Q: What does transition-state theory on r²SCAN+rVV10 give for the reaction MoF6 → MoF4* + F* + F* at a full inhibitor layer of bis(dimethylamino)dimethylsilane (bound by SiMe2(NMe2)2 → SiC6H17N2* + ½ H2; 2.0 per nm²) on bare Mo(110) (1.54 nm² cell, gas at 10 Pa) (remark: not checked against measurements; an upper limit; the inhibitors move aside, over an unknown barrier; with estimated vibrations)?
A: The log10 of the reactive sticking coefficient at 400 °C is 0.0.

Task: estimate the transition-state theory on optB88-vdW//r²SCAN+rVV10 result for the reaction [C6H6N]* + MoCl5 → Cl* + [C6H6N]MoCl4 at a full inhibitor layer of aniline (bound by aniline → C6H6N* + H*; 4.5 per nm²) on bare C54-TiSi2(001) (1.57 nm² cell, gas at 10 Pa) (remark: not checked against measurements; from a constrained structure, not a true saddle; the slab has a lower form; with estimated vibrations).
Answer: log10 of the reactive sticking coefficient at 400 °C -15.4